formula & symmetry & system & method & remark & largest shift of a host atom [Å] \\
\hline
Zr$_3$Mo$_3$N$_4$ & R32, rhombohedral & neutral nitrogen self-interstitial, 40 atoms per supercell & r2SCAN & - & 0.157 \\
Al5P2Sb3 & Imm2 & neutral H interstitial, 30-atom cell & r2SCAN & - & 0.636 \\
Ba$_3$AgSb$_2$O$_9$ & P$\bar{3}$m1, trigonal & neutral hydrogen in an interstitial position, 45 atoms per supercell & r2SCAN & - & 0.433 \\
rhombohedral RbLi₂YCl₆ & R3̄ & neutral point defect Yᵢ, 40-atom supercell & PBEsol & - & 3.887 \\
YCuF$_6$ & R$\bar{3}$, rhombohedral & neutral oxygen in an interstitial position, 32 atoms per supercell & r2SCAN & - & 1.149 \\
MgZn$_2$S$_3$ & I$\bar{4}$m2, tetragonal & neutral copper in an interstitial position, 30 atoms per supercell & r2SCAN & - & 0.093 \\
cubic cerium(IV) oxide & - & neutral zinc in an interstitial position, 24 atoms per supercell & PBEsol & - & 0.091 \\
Al$_3$B$_2$P$_3$As$_2$ & R3m, rhombohedral & neutral aluminum-on-boron antisite defect (next to 1 P), 70 atoms per supercell & r2SCAN & - & 0.273 \\
half-Heusler YbPtSb & - & neutral nitrogen in an interstitial position, 24 atoms per supercell & r2SCAN & - & 0.440 \\
Rb$_2$VBr$_6$ & Fm$\bar{3}$m, cubic & neutral helium in an interstitial position, 36 atoms per supercell & PBEsol & - & 0.024 \\
Cs$_2$AuBr$_7$ & I4/mmm, tetragonal & neutral gold self-interstitial, 30 atoms per supercell & r2SCAN & - & 0.647 \\
ZrTaSi & P4/nmm, tetragonal & neutral boron in an interstitial position, 24 atoms per supercell & r2SCAN & - & 0.304 \\
ordered W$_{0.5}$Mo$_{0.5}$SSe & P$\bar{6}$m2, hexagonal & neutral oxygen in an interstitial position, 36 atoms per supercell & HSE06+D3 & doubtful: the cells may differ in a second way, such as a distortion that only some of them made, so their differences needn't come from the stated change & 1.703 \\
Cs$_3$AuO (caesium auride oxide) & P6$_3$/mmc, hexagonal & neutral oxygen self-interstitial, 30 atoms per supercell & r2SCAN & - & 0.713 \\
ordered AgSn$_{0.5}$Ge$_{0.5}$Te$_2$ & Fmm2, orthorhombic & neutral hydrogen in an interstitial position, 32 atoms per supercell & r2SCAN & - & 0.642 \\
Cs$_3$YF$_6$ & P$\bar{1}$, triclinic & neutral krypton in an interstitial position, 30 atoms per supercell & HSE06 & - & 1.081 \\
Na3Ca3AlP4 & P63mc & neutral P interstitial, 44-atom cell & r2SCAN & - & 1.031 \\
Rb$_2$NbCl$_6$ & Fm$\bar{3}$m, cubic & neutral helium in an interstitial position, 36 atoms per supercell & r2SCAN & - & 0.017 \\
SrMg$_2$WN$_4$ & Pmn2$_1$, orthorhombic & neutral magnesium self-interstitial, 32 atoms per supercell & r2SCAN & - & 0.766 \\
Sr$_2$OsO$_6$ & P$\bar{3}$, trigonal & neutral oxygen self-interstitial, 27 atoms per supercell & r2SCAN & - & 0.868 \\
GaAl$_2$PSb$_2$ & P3m1, trigonal & neutral gallium self-interstitial, 54 atoms per supercell & r2SCAN & - & 0.093 \\
Pd8AgZn2 & C2/m & neutral H interstitial, 33-atom cell & r2SCAN & - & 0.048 \\
Sc$_8$CN$_3$S$_3$ & R$\bar{3}$m, rhombohedral & neutral nitrogen self-interstitial, 30 atoms per supercell & r2SCAN & - & 0.188 \\
ordered ScGa$_{2.5}$Al$_{0.5}$ & Pbam, orthorhombic & neutral aluminum self-interstitial, 32 atoms per supercell & r2SCAN & - & 0.567 \\
Sc3Hf3MnBi2 & P-62m & neutral Hf vacancy, 27-atom cell & PBEsol & - & 0.298 \\
AgAlSiTe$_4$ & I$\bar{4}$, tetragonal & neutral lithium in an interstitial position, 35 atoms per supercell & r2SCAN & - & 0.136 \\
HfCo$_2$NiSi$_5$ & P3m1, trigonal & neutral nitrogen in an interstitial position, 36 atoms per supercell & r2SCAN & - & 0.442 \\
V2ReMoS8 & Pmm2 & neutral O interstitial, 24-atom cell & r2SCAN+rVV10 & - & 0.628 \\
Sr$_2$ZnAsBi & Cmc2$_1$, orthorhombic & neutral vacancy on the strontium sublattice (10-fold site), 30 atoms per supercell & r2SCAN & - & 0.351 \\
Ti$_5$Ru$_6$Al & Immm, orthorhombic & neutral carbon in an interstitial position, 24 atoms per supercell & r2SCAN & - & 0.304 \\
SrSnP$_2$O$_8$ & P$\bar{3}$, trigonal & neutral hydrogen in an interstitial position, 36 atoms per supercell & r2SCAN & - & 0.679 \\
Y$_3$IrAl$_3$SnGe & P3, trigonal & neutral carbon in an interstitial position, 27 atoms per supercell & r2SCAN & - & 0.265 \\